Simulation summary

(010)-oriented MgMnBi2S4Cl2 surface [C2/m, No. 12], 3.8 Å film by HSE06 (remark: not the ground state) → magnetic moment per atom 0.50 μB/atom
(111)-oriented L12 VCo3 surface, 4.0 Å film by PBEsol (remark: doubtful) → magnetic moment per atom 0.64 μB/atom
(0001)-oriented intermetallic Mn2PtNi9 surface [P-3m1, No. 164], 12.3 Å film by r2SCAN → magnetic moment per atom 1.17 μB/atom
(100)-oriented CdCoOS surface [P4/nmm, No. 129], 11.2 Å film by LDA → magnetic moment per atom 0.50 μB/atom
intermetallic PtPdNi2 [R-3m, No. 166] by GAM → magnetic moment per atom 0.53 μB/atom
CoPdSi [P4/nmm], (100) surface, 14.0 Å film by BEEF-vdW → magnetic moment per atom 0.12 μB/atom
(110)-oriented intermetallic TaNbMoMn surface [F-43m, No. 216], 11.0 Å film by PBEsol → magnetic moment per atom 0.20 μB/atom
GdY3Sc4O12 (gadolinium yttrium scandium oxide) [Pm, No. 6] by HSE06 → magnetic moment per atom 0.35 μB/atom
La2FeAlO6 [I4/m], (100) surface, 5.4 Å film by SOGGA (remark: not the ground state) → magnetic moment per atom 0.50 μB/atom
La2MnGaO6 [R-3] by PBEsol → magnetic moment per atom 0.40 μB/atom
CrAu8Ag2 [P-1] by optPBE-vdW (remark: not the ground state) → magnetic moment per atom 0.35 μB/atom
CuNiV2O7 (copper nickel vanadium oxide) [Cc, No. 9] by r2SCAN (remark: doubtful: two programs disagree under PBEsol) → magnetic moment per atom 0.27 μB/atom